Relaxed structures from a DFT study of the reaction Rh(CH2CHCH2)(CO)2* → Rh(CO)2* + CH2CHCH2* on Rh(111) precovered with 7.9 O per nm²

They can include metastable forms and reference structures, such as a clean host or a free molecule. Learned potentials proposed many of the starting structures, and made any amorphous part.

A slab (O8Rh64), relaxed in rev-vdW-DF2 with the first 32 atoms held:
72
Lattice="10.7803 0 0 -5.3901 9.336 0 0 0 25" pbc="T T F"
Rh 0 1.556 6
Rh 2.695 1.556 6
Rh 5.39 1.556 6
Rh 8.085 1.556 6
Rh -1.347 3.89 6
Rh 1.347 3.89 6
Rh 4.043 3.89 6
Rh 6.738 3.89 6
Rh -2.695 6.224 6
Rh 0 6.224 6
Rh 2.695 6.224 6
Rh 5.39 6.224 6
Rh -4.043 8.558 6
Rh -1.348 8.558 6
Rh 1.348 8.558 6
Rh 4.043 8.558 6
Rh 1.347 0.778 8.2
Rh 4.043 0.778 8.2
Rh 6.738 0.778 8.2
Rh 9.433 0.778 8.2
Rh 0 3.112 8.2
Rh 2.695 3.112 8.2
Rh 5.39 3.112 8.2
Rh 8.085 3.112 8.2
Rh -1.347 5.446 8.2
Rh 1.347 5.446 8.2
Rh 4.043 5.446 8.2
Rh 6.738 5.446 8.2
Rh -2.695 7.78 8.2
Rh 0 7.78 8.2
Rh 2.695 7.78 8.2
Rh 5.39 7.78 8.2
Rh -2.685 4.665 10.338
Rh 2.683 0.003 10.376
Rh 8.091 0.001 10.362
Rh 10.769 0.005 10.401
Rh -1.337 2.332 10.386
Rh 1.34 2.329 10.364
Rh 4.04 2.332 10.374
Rh 6.753 2.345 10.379
Rh 0.011 4.654 10.378
Rh 2.693 4.668 10.385
Rh 5.397 4.666 10.381
Rh -1.359 6.99 10.362
Rh 1.358 6.994 10.355
Rh 4.045 7.009 10.353
Rh 6.735 7.003 10.383
Rh 0.003 9.33 10.364
Rh 5.432 1.531 12.515
Rh -0.022 6.262 12.509
Rh -1.329 8.535 12.518
Rh 2.752 1.531 12.639
Rh 8.012 1.565 12.569
Rh 4.089 3.859 12.606
Rh 6.745 3.867 12.571
Rh -1.397 3.97 12.648
Rh -2.684 6.236 12.577
Rh 5.383 6.218 12.61
Rh -3.995 8.531 12.633
Rh 1.26 8.565 12.57
Rh 1.328 3.938 12.662
Rh 2.616 6.218 12.664
Rh -0.025 1.606 12.871
Rh 3.993 8.571 12.893
O 2.763 3.097 13.839
O 4.061 5.406 13.828
O 1.487 0.7 13.891
O 9.215 0.908 13.934
O -0.054 3.306 13.92
O 7.957 4.741 13.877
O 5.522 7.695 13.893
O 2.435 7.775 13.905
